DFT results

| crystal | system | functional | remark | result |
|---|---|---|---|---|
| Pd–Pt pair (neutral atoms, isolated) | lowest electronic state found, head-on collision, by centre-of-mass energy | scalar-relativistic Hartree-Fock | not checked against measurements | turning-point distance for a collision energy of 300 eV 0.974 Å; turning-point distance for a collision energy of 1000 eV 0.741 Å; turning-point distance for a collision energy of 3000 eV 0.545 Å |
| wurtzite-type AlN containing Zr at 6.25% of cation sites and charge-balancing cation vacancies at 2.08% of cation sites | (0001) film at -1% biaxial strain, one quasi-random Al44Zr3N48 cell, single domain | r2SCAN | the same calculation in r2SCAN+rVV10 missed its lab check | d33,f (clamped film, out-of-plane) 5.90 pm/V |
| gaseous In(hmds) | name: (bis(trimethylsilyl)amido)indium | B2GP-PLYP-D3(BJ)//ωB97X-D3(BJ) | not checked against measurements | IP_vert 8.11 eV; adiabatic IP 7.65 eV; electron affinity (vertical) 0.07 eV; adiabatic electron affinity EA_ad 0.30 eV; anion VDE 0.43 eV |
| gas-phase dissociative ionization e⁻ + Si(NEtMe)(OMe)2 → Si(OMe)2 + NEtMe⁺ (rearranged) + 2 e⁻ | - | B2GP-PLYP-D3(BJ)//ωB97X-D3(BJ) | not checked against measurements | thermochemical onset at 0 K 7.11 eV |